{"formula": "Ga4N2PSb", "sg": "R3m", "xc": "OFR2", "D(E) averaged from about 0.2 eV below to about 0.2 eV above E_F [states/eV per atom]": 0.183}
{"formula": "TiZnGa", "sg": "#194", "xc": "PBEsol+SOC", "D(E) averaged from about 0.2 eV below to about 0.2 eV above E_F [states/eV per atom]": 0.420}
{"formula": "L12-ordered Au3Cu", "case": "under biaxial strain of +2% in the (110) plane, other dimensions fixed", "xc": "DFT-LDA", "remark": "doubtful", "D(E) averaged from about 0.2 eV below to about 0.2 eV above E_F [states/eV per atom]": 0.338, "average electron speed at the Fermi level [10⁵ m/s]": 8.392}
{"formula": "Nb5Pb", "sg": "Cmmm", "case": "+1% biaxial strain in the (010) plane, other dimensions held", "xc": "HSE", "D(E) averaged from about 0.2 eV below to about 0.2 eV above E_F [states/eV per atom]": 0.637, "ΔE vs. the undeformed cell [meV per atom]": 4.365, "mean in-plane stress σ_∥ (positive = tensile) [GPa]": 3.622}
{"formula": "Ti2Co4AgIr", "sg": "#123", "xc": "DFT-LDA", "D(E) averaged from about 0.2 eV below to about 0.2 eV above E_F [states/eV per atom]": 1.025}
{"formula": "Ta3MoN2", "sg": "P3m1", "case": "+3% biaxial strain in the (0001) plane", "xc": "HISS+SOC", "D(E) averaged from about 0.2 eV below to about 0.2 eV above E_F [states/eV per atom]": 0.406, "ΔE vs. the undeformed cell [meV per atom]": 23.43, "mean in-plane stress σ_∥ (positive = tensile) [GPa]": 9.435}
{"formula": "VCrPt6", "sg": "#123", "xc": "r²SCAN", "D(E) averaged from about 0.2 eV below to about 0.2 eV above E_F [states/eV per atom]": 0.934, "degree of spin polarisation around E_F [%]": 44.87, "maximum spin magnetic moment on a single atom [μ_B]": 3.366}
{"formula": "CuMn2GeO6", "sg": "#146", "xc": "GGA-PBEsol", "D(E) averaged from about 0.2 eV below to about 0.2 eV above E_F [states/eV per atom]": 0.550, "degree of spin polarisation around E_F [%]": 82.55, "maximum spin magnetic moment on a single atom [μ_B]": 3.552}
{"formula": "TaAsSe", "sg": "P4/nmm", "xc": "r²SCAN", "D(E) averaged from about 0.2 eV below to about 0.2 eV above E_F [states/eV per atom]": 0.666}
{"formula": "Fe2MnPd", "sg": "#225", "xc": "MS-PBEl", "D(E) averaged from about 0.2 eV below to about 0.2 eV above E_F [states/eV per atom]": 0.911, "average electron speed at the Fermi level [10⁵ m/s]": 2.953, "degree of spin polarisation around E_F [%]": -70.44, "maximum spin magnetic moment on a single atom [μ_B]": 3.202}
{"formula": "SrCu2SnSb2", "sg": "P-3m1", "xc": "HSE", "D(E) averaged from about 0.2 eV below to about 0.2 eV above E_F [states/eV per atom]": 0.073, "Voigt–Reuss–Hill shear modulus [GPa]": 26.52, "polycrystalline Young's modulus (Hill) [GPa]": 68.05, "elastic stiffness coefficient c11 [GPa]": 105.9, "elastic stiffness coefficient c12 [GPa]": 47.19, "elastic stiffness coefficient c13 [GPa]": 35.00}
{"formula": "NbSe2", "sg": "P42/mnm", "xc": "r²SCAN", "D(E) averaged from about 0.2 eV below to about 0.2 eV above E_F [states/eV per atom]": 0.548}
{"formula": "Cr3Pd", "sg": "#223", "xc": "MS-PBEl", "D(E) averaged from about 0.2 eV below to about 0.2 eV above E_F [states/eV per atom]": 1.350}
{"formula": "Sc6AlSn", "sg": "#123", "case": "[001]–[100] shear strain: +1.5%", "xc": "DFT-LDA", "D(E) averaged from about 0.2 eV below to about 0.2 eV above E_F [states/eV per atom]": 1.697}
{"formula": "WRu2Pt", "sg": "#38", "case": "under biaxial strain of -3% in the (001) plane, other dimensions fixed", "xc": "r²SCAN", "D(E) averaged from about 0.2 eV below to about 0.2 eV above E_F [states/eV per atom]": 0.675, "ΔE vs. the undeformed cell [meV per atom]": 63.81, "mean in-plane stress σ_∥ (positive = tensile) [GPa]": -25.12}
{"formula": "TiFeGe", "sg": "P63/mmc", "xc": "r²SCAN", "D(E) averaged from about 0.2 eV below to about 0.2 eV above E_F [states/eV per atom]": 0.801}
{"formula": "TiPd", "sg": "P4/nmm", "case": "on the lattice of TiAg", "xc": "GGA-PBEsol", "D(E) averaged from about 0.2 eV below to about 0.2 eV above E_F [states/eV per atom]": 1.160, "average electron speed at the Fermi level [10⁵ m/s]": 2.301}
{"formula": "PdCu8", "sg": "I4/mmm", "case": "+2.4% uniaxial strain along [001], other dimensions held", "xc": "GGA-PBEsol", "remark": "doubtful: the k-mesh, or the interpolation on it, may be too coarse", "D(E) averaged from about 0.2 eV below to about 0.2 eV above E_F [states/eV per atom]": 0.292}
{"formula": "TiNi5", "sg": "#65", "case": "(001) biaxial strain, ε = +1.5%", "xc": "MN15-L", "D(E) averaged from about 0.2 eV below to about 0.2 eV above E_F [states/eV per atom]": 0.971}
{"formula": "Hf3PdO", "sg": "#63", "xc": "r²SCAN", "D(E) averaged from about 0.2 eV below to about 0.2 eV above E_F [states/eV per atom]": 0.517}
{"formula": "Tl2Bi2Se5", "sg": "#164", "xc": "rev-vdW-DF2", "D(E) averaged from about 0.2 eV below to about 0.2 eV above E_F [states/eV per atom]": 0.361}
{"formula": "InBiS2", "sg": "#12", "case": "external pressure of 1.5 GPa", "xc": "r²SCAN", "D(E) averaged from about 0.2 eV below to about 0.2 eV above E_F [states/eV per atom]": 0.128}
{"formula": "blue gold (AuIn2)", "xc": "DFT-LDA", "D(E) averaged from about 0.2 eV below to about 0.2 eV above E_F [states/eV per atom]": 0.346, "average electron speed at the Fermi level [10⁵ m/s]": 11.35}
{"formula": "A15 Ta3Au", "xc": "GGA-PBEsol", "D(E) averaged from about 0.2 eV below to about 0.2 eV above E_F [states/eV per atom]": 1.469}
{"formula": "Ir5CuAl4", "sg": "P4/mmm", "xc": "r2SCAN-L", "D(E) averaged from about 0.2 eV below to about 0.2 eV above E_F [states/eV per atom]": 0.259}
{"formula": "Ag2In2GaSn3", "sg": "#21", "case": "(100) biaxial strain, ε = +1%", "xc": "DFT-LDA", "remark": "doubtful", "D(E) averaged from about 0.2 eV below to about 0.2 eV above E_F [states/eV per atom]": 0.340}
{"formula": "MgVF6", "sg": "Fm-3m", "xc": "TASK", "D(E) averaged from about 0.2 eV below to about 0.2 eV above E_F [states/eV per atom]": 0.934, "degree of spin polarisation around E_F [%]": 100, "maximum spin magnetic moment on a single atom [μ_B]": 1.097}
{"formula": "HfTa", "sg": "#221", "case": "under biaxial strain of -2.25% in the (001) plane, other dimensions fixed", "xc": "DFT-LDA", "D(E) averaged from about 0.2 eV below to about 0.2 eV above E_F [states/eV per atom]": 1.630, "average electron speed at the Fermi level [10⁵ m/s]": 4.872, "ΔE vs. the undeformed cell [meV per atom]": 20.77, "mean in-plane stress σ_∥ (positive = tensile) [GPa]": -8.524}
{"formula": "Pt3Te2", "sg": "#155", "case": "(11-20) biaxial strain, ε = -0.75%", "xc": "r²SCAN", "D(E) averaged from about 0.2 eV below to about 0.2 eV above E_F [states/eV per atom]": 0.297, "ΔE vs. the undeformed cell [meV per atom]": 1.279, "mean in-plane stress σ_∥ (positive = tensile) [GPa]": -1.265}
{"formula": "TiFe4In", "sg": "#216", "xc": "r²SCAN", "remark": "doubtful", "D(E) averaged from about 0.2 eV below to about 0.2 eV above E_F [states/eV per atom]": 0.806, "degree of spin polarisation around E_F [%]": -34.42, "Voigt–Reuss–Hill shear modulus [GPa]": 80.46, "polycrystalline Young's modulus (Hill) [GPa]": 197.8, "elastic stiffness coefficient c11 [GPa]": 207.3, "elastic stiffness coefficient c12 [GPa]": 79.04}
{"formula": "Nb2PtAl3", "sg": "#166", "xc": "DFT-LDA", "D(E) averaged from about 0.2 eV below to about 0.2 eV above E_F [states/eV per atom]": 0.499}
{"formula": "WMoP2As2", "sg": "#8", "case": "(010) biaxial strain, ε = +1.5%", "xc": "GGA-PBEsol", "D(E) averaged from about 0.2 eV below to about 0.2 eV above E_F [states/eV per atom]": 0.178, "ΔE vs. the undeformed cell [meV per atom]": 7.729, "mean in-plane stress σ_∥ (positive = tensile) [GPa]": 5.288}